[r2SCAN] BaIr2Ga5 (space group Immm), +1.5% shear strain between [001] and [100]: density of states within about 0.2 eV of the Fermi level = 0.394 states/eV per atom, energy relative to the unstrained cell = 0.373 meV/atom, shear stress = 0.394 GPa
[r2SCAN] CoPtNi4 (space group C2/m): density of states within about 0.2 eV of the Fermi level = 0.898 states/eV per atom, spin polarisation near the Fermi level = -68.80 %, largest spin moment on one atom = 2.011 μB